DFT (PBE) predicts that orthorhombic tantalum niobium nitride Ta5NbN6 in Imm2 (+1.6% (001) biaxial strain, out-of-plane dimension fixed) has a mean NN distance of 2.109 Å, a smallest first-neighbour distance of niobium of 2.066 Å and a longest Nb bond length in the first coordination shell of 2.078 Å.
DFT (PBE) gives trigonal intermetallic CoCu in P3m1 (+1.5% (0001) biaxial strain, out-of-plane dimension fixed) a mean NN distance of 2.508 Å, a smallest first-neighbour distance of cobalt of 2.429 Å and a longest Co bond length in the first coordination shell of 2.596 Å.
r²SCAN+D3(BJ) predicts that BiSbSeTe2 in Cm (-2.4% uniaxial strain along [100], other dimensions held) has a mean NN distance of 2.925 Å, a smallest first-neighbour distance of selenium of 2.720 Å and a longest Se bond length in the first coordination shell of 3.239 Å.
DFT (PBE) gives monoclinic zinc tin oxide ZnSnO3 in C2/m (under +2.25% shear between [100] and [010]) a mean NN distance of 1.988 Å, a smallest first-neighbour distance of tin of 2.003 Å and a longest Sn bond length in the first coordination shell of 2.233 Å.
DFT (PBE) gives orthorhombic zirconium vanadium ruthenium silicide Zr2VRu3Si3 in Amm2 (under +5.4% shear between [100] and [010]) a mean NN distance of 2.503 Å, a smallest first-neighbour distance of vanadium of 2.506 Å and a longest V bond length in the first coordination shell of 3.062 Å.
DFT (PBEsol) predicts that trigonal Ti3Ta3C4Si2 in P3m1 (+4.5% (10-10) biaxial strain, out-of-plane dimension fixed) has a mean NN distance of 2.262 Å, a smallest first-neighbour distance of tantalum of 2.168 Å and a longest Ta bond length in the first coordination shell of 2.278 Å.
DFT (PBEsol) predicts that a sheet of HfTaSn2S8 (-0.75% biaxial strain in its plane) has a mean NN distance of 2.497 Å, a thickness between the outermost atoms of 3.046 Å, a smallest first-neighbour distance of hafnium of 2.521 Å and a longest Hf bond length in the first coordination shell of 2.562 Å.
DFT (PBE) gives inverse Heusler Ti2CoSi (+2% (001) biaxial strain, out-of-plane dimension fixed) a mean NN distance of 2.642 Å, a smallest first-neighbour distance of cobalt of 2.642 Å and a longest Co bond length in the first coordination shell of 2.642 Å.
DFT (PBE) predicts that trigonal ZnPbSeTe in P3m1 (keeping the ZnHgSeTe lattice) has a mean NN distance of 2.660 Å and a mean bond length between the Pb site and its 4 nearest neighbours of 2.968 Å.
DFT (PBE) gives tetragonal Tl2Na2PBr in P4mm (keeping the Cs2Na2PBr lattice) a mean NN distance of 2.925 Å and a mean radius of the first coordination shell around the thallium site of 4.121 Å.
DFT (PBEsol) gives tetragonal HfGeO4 in I-4m2 (keeping the HfTiO4 lattice) a mean NN distance of 1.947 Å and a mean bond length between the Ge site and its 6 nearest neighbours of 1.952 Å.
DFT (PBE) gives trigonal ordered Mg0.5Cd0.5S in P3m1 (keeping the MgCdSe2 lattice) a mean NN distance of 2.616 Å and a mean bond length between the S site and its 4 nearest neighbours of 2.637 Å.
DFT (PBE) predicts that tetragonal Fe in I4/mmm (-3% (100) biaxial strain, out-of-plane dimension fixed) has a mean NN distance of 2.346 Å, a smallest first-neighbour distance of iron of 2.346 Å and a longest Fe bond length in the first coordination shell of 2.455 Å.
DFT (PBEsol) predicts that a sheet of MoO2 has a mean NN distance of 2.024 Å, a thickness between the outermost atoms of 2.438 Å, a unit-cell parameter a of 2.798 Å and a mean bond length between the O site and its 3 nearest neighbours of 2.024 Å.
DFT (PBEsol) gives monoclinic CoNi3GeSi3 in Pm (keeping the PdNi3GeSi3 lattice) a mean NN distance of 2.303 Å and a mean bond length between the Co site and its 10 nearest neighbours of 2.516 Å.
r2SCAN meta-GGA predicts that a freestanding sheet of ordered In0.5Ga0.5Se (+1.5% in-plane biaxial strain) has a mean NN distance of 2.577 Å, a thickness between the outermost atoms of 5.015 Å, a smallest first-neighbour distance of gallium of 2.527 Å and a longest Ga bond length in the first coordination shell of 2.623 Å.
DFT (PBEsol) predicts that orthorhombic intermetallic VW in Cmmm (+2% (001) biaxial strain, out-of-plane dimension fixed) has a mean NN distance of 2.642 Å, a smallest first-neighbour distance of tungsten of 2.642 Å and a longest W bond length in the first coordination shell of 2.738 Å.
DFT (PBEsol) predicts that a freestanding sheet of NaGaSeTe has a mean NN distance of 2.735 Å, a thickness between the outermost atoms of 5.954 Å, a unit-cell parameter a of 4.021 Å and a mean bond length between the Na site and its 4 nearest neighbours of 2.875 Å.
DFT (PBEsol) gives TaGeSi in P3212 (+2% biaxial strain in the (11-20) plane, other dimensions held) a mean NN distance of 2.653 Å, a smallest first-neighbour distance of tantalum of 2.668 Å and a longest Ta bond length in the first coordination shell of 2.913 Å.
DFT (PBEsol) gives hexagonal Y2SSe2 in P-6m2 (+2% (0001) biaxial strain, out-of-plane dimension fixed) a mean NN distance of 2.769 Å, a smallest first-neighbour distance of yttrium of 2.547 Å and a longest Y bond length in the first coordination shell of 3.005 Å.
DFT (PBEsol) gives MnCoS2 in R-3m (on the lattice of FeCoS2) a mean NN distance of 2.313 Å and a mean bond length between the Mn site and its 6 nearest neighbours of 2.424 Å.
DFT (PBE) predicts that NiAs in P63/mmc (on the lattice of MnAs) has a mean NN distance of 2.525 Å and a mean bond length between the Ni site and its 8 nearest neighbours of 2.582 Å.
DFT (PBEsol) gives a sheet of NbSSe a mean NN distance of 2.499 Å, a thickness between the outermost atoms of 3.221 Å, a unit-cell parameter a of 3.360 Å and a mean bond length between the Nb site and its 6 nearest neighbours of 2.523 Å.
DFT (PBEsol) predicts that 2H-LiNbS2 (ε = -3.6% along [11-20], all other strain components zero) has a mean NN distance of 2.463 Å, a smallest first-neighbour distance of sulfur of 2.453 Å and a longest S bond length in the first coordination shell of 2.512 Å.
DFT (PBE) gives a freestanding sheet of GeBi2Te4 (+3% in-plane biaxial strain) a mean NN distance of 3.067 Å, a thickness between the outermost atoms of 11.02 Å, a smallest first-neighbour distance of tellurium of 2.897 Å and a longest Te bond length in the first coordination shell of 3.377 Å.
DFT (PBE) gives tetragonal hafnium ruthenium titanium oxide HfRuTi2O8 in P422 (keeping the HfGeTi2O8 lattice) a mean NN distance of 1.963 Å and a mean bond length between the Ru site and its 8 nearest neighbours of 2.141 Å.
PBE+D3(BJ) gives trigonal WMoS3Se in P3m1 (-2.25% (0001) biaxial strain, out-of-plane dimension fixed) a mean NN distance of 2.411 Å, a smallest first-neighbour distance of sulfur of 2.390 Å and a longest S bond length in the first coordination shell of 2.391 Å.
DFT (PBEsol) gives a sheet of Sn2Ge2Se5S3 (+2.4% biaxial strain in its plane) a mean NN distance of 2.532 Å, a thickness between the outermost atoms of 3.065 Å, a smallest first-neighbour distance of sulfur of 2.445 Å and a longest S bond length in the first coordination shell of 2.605 Å.
r2SCAN meta-GGA predicts that HfZrSn2S8 in C2/m (+1% uniaxial strain along [010], other dimensions held) has a mean NN distance of 2.557 Å, a smallest first-neighbour distance of zirconium of 2.570 Å and a longest Zr bond length in the first coordination shell of 2.621 Å.
DFT (PBE) gives rhombohedral BaYbPBr in R3m (ε = -3.6% along [0001], all other strain components zero) a mean NN distance of 3.012 Å, a smallest first-neighbour distance of ytterbium of 2.884 Å and a longest Yb bond length in the first coordination shell of 3.169 Å.
DFT (PBEsol) predicts that cubic zirconium carbide ZrC in Fm-3m (keeping the TaC lattice) has a mean NN distance of 2.222 Å and a mean bond length between the Zr site and its 6 nearest neighbours of 2.222 Å.
DFT (PBEsol) predicts that cubic magnesium cadmium aluminum oxide MgCdAl4O8 in F-43m (keeping the MgZnAl4O8 lattice) has a mean NN distance of 1.909 Å and a mean bond length between the Cd site and its 4 nearest neighbours of 2.029 Å.